Computed values

We ran r²SCAN+rVV10 on an isolated B adatom on a 1T-ZrS₂ monolayer (remark: may depend on the cell and k-mesh) and found that its minimum adatom–S distance at the TS of the lowest-barrier hop is 1.80 Å, its height above the topmost atom of the clean surface at the saddle point of the lowest-barrier hop is -0.56 Å, its Bader partial charge at the lowest-barrier hop's transition state is 0.92 e and its abs(μ_spin) on the adatom (Hirshfeld, easiest-hop saddle) is 0.00 Bohr magnetons.
We ran r²SCAN+rVV10 on one Mn adatom on monolayer MoS₂ stretched biaxially by 1.5% (remark: may depend on the cell and k-mesh; functionals disagree on its spin) and found that its minimum adatom–S distance at the TS of the lowest-barrier hop is 2.48 Å, its height above the topmost atom of the clean surface at the saddle point of the lowest-barrier hop is 1.82 Å, its Bader partial charge at the lowest-barrier hop's transition state is 0.80 e and its abs(μ_spin) on the adatom (Hirshfeld, easiest-hop saddle) is 5.49 Bohr magnetons.
We ran r²SCAN+rVV10 on one Ti adatom on monolayer WS₂ stretched biaxially by 3% and found that its shortest adatom–S bond length at the global-minimum site is 2.37 Å, its perpendicular height over the clean surface's highest atom, in the most favorable site is 1.43 Å, its q_Bader at the most stable adsorption site is 1.15 e and its unsigned Hirshfeld spin moment of the adatom in its ground-state adsorption site is 2.19 Bohr magnetons.